DFT results

| Compound | Symmetry | Case | Theory | Calculated widest gap near the Fermi level [eV] | Calculated gap between filled and empty levels [eV] |
|---|---|---|---|---|---|
| GaAlIn2Sc2N6 | #25 | - | HSE03 | 2.356 | 2.356 |
| ordered W$_{0.5}$Mo$_{0.5}$S$_{0.5}$Se$_{1.5}$ | P3m1, No. 156 | neutral Se on the W site, 24-atom cell | rVV10 | 0.307 | 0.000 |